Calculated properties

1. monoclinic Pb₃S₅Sn₂ in C2/m, Sᵢ⁰ defect, 30-atom supercell, elemental reference states: AM05 (remark: doubtful: it includes the strain energy of another functional's geometry) formation energy E_f 1.6 eV